PBE gives a 2D form of TaWSe4 a work function Φ of 5.29 eV. GW (G₀W₀@PBEsol) gives Cu2InGaO4 [P-3m1] a calculated direct band gap of 2.293 eV. vdW-DF-cx predicts that SnZnTe2 [P4mm] has a softest optical mode frequency at q = 0 (negative if unstable) of 17.48 cm^-1. PBE predicts that ZnMn2Te4 [Fd-3m] (+0.8% biaxial strain in the (110) plane) has a crystal density of 5.950 g/cm3, a mean NN distance of 2.705 Å, a shortest bond length from Mn to its first coordination sphere of 2.777 Å, a first-shell Mn bond distance (max.) of 2.788 Å and a strain perpendicular to the (110) plane of -0.725 %. PBE predicts that NiAu2InSn [P3m1] (remark: doubtful) has an electronic DOS in a window of about ±0.2 eV centered on the Fermi energy of 0.428 states/eV per atom. SevenNet-0 (machine-learned potential) predicts that β-Ge3N4 [P63/m] (-1.2% biaxial strain in the (0001) plane) has a ΔE vs. the undeformed cell of 3.885 meV per atom and an average in-plane stress (tensile positive) of -4.138 GPa. PBEsol gives ScAuGa [P63mc] (+0.8% biaxial strain in the (0001) plane) an electronic DOS in a window of about ±0.2 eV centered on the Fermi energy of 0.693 states/eV per atom. PET-OMat-S (machine-learned potential) predicts that AgAu2 [Immm] (-3% biaxial strain in the (001) plane) (remark: without LO-TO splitting) has a top zone-centre optical mode of 137 cm^-1.